DFT results

When FeCo6Pt7 [P4/mmm] (at 10 GPa) is calculated with EAM (force field), the average volume per atom is 12.3 Å³/atom.
We ran revPBE on an ultrathin sheet of TaSnSe4 (+2.4% biaxial strain in its plane) and found that its work function φ is 5.12 eV.
When In6AlP7 [R3m] is calculated with PET-MAD-S 1.6 (machine-learned potential), the bulk modulus is 67 GPa.
We ran PBE0@PBE on a sheet of SnS2 (+1.5% biaxial strain in its plane) and found that its ionisation energy is 7.76 eV.
When Ir2Cu3Al3 [P-6m2] is calculated with GGA-PBEsol, the formation enthalpy is -0.30 eV/atom.
When RuCo2 [P-3m1] (on the lattice of FeCo2) is calculated with GGA-PBE, the net magnetic moment μ is 0.77 μ_B/atom.
We ran GGA-PBE on a sheet of HfSnSe4 (on the lattice of HfSnS4) and found that its work function φ is 5.55 eV.
When Zn6AlSb [R-3m] is calculated with GGA-PBE, the formation enthalpy is 0.11 eV/atom.
We ran Stillinger-Weber (force field) on Cd6S4SeTe [P3m1] (remark: without LO-TO splitting) and found that its highest optical phonon frequency at Γ is 367 cm-1.
When Hf2VRh [P4/mmm] is calculated with GGA-PBEsol, the average volume per atom is 16.8 Å³/atom.
When Fe2Co4InAl [R-3m] (+3.6% biaxial strain in the (0001) plane, other dimensions held) is calculated with LDA (remark: doubtful), the average DOS within approximately ±0.2 eV of the Fermi level is 0.434 states/eV per atom and the spin polarisation near the Fermi level is -3.85 %.
We ran r²SCAN on Ba2CdOsO6 [Fm-3m] (at 3 GPa) and found that its average DOS within approximately ±0.2 eV of the Fermi level is 0.495 states/eV per atom, its spin polarisation near the Fermi level is 100 % and its largest local magnetic moment (spin contribution) is 0.888 μ_B.